Calculated properties

According to HSE06, C on B's site next to C on B's site in BN (space group F-43m) (charge -1, spin 1/2, about C1 symmetry, nucleus: B with 4 N at 1.55 to 1.59 Å, 2.61 Å from the atom with the most spin) (remark: this charge is never the stable one; in a test radical the isotropic part was over 25% off the all-electron value) has an isotropic hyperfine parameter a for ¹¹B of 25.9 MHz and an A_dip(¹¹B) (A∥ = A_iso + 2A_dip) of 2.66 MHz.